Calculated properties

[B3PW91] Sn2Ge3Se2Te2S in Cm (remark: doubtful: it includes the strain energy of another functional's geometry): mixing enthalpy with respect to Cm Sn₂Ge₃Se₂Te₃ and Cm Sn₂Ge₃Se₂S₃ = 23.65 meV per atom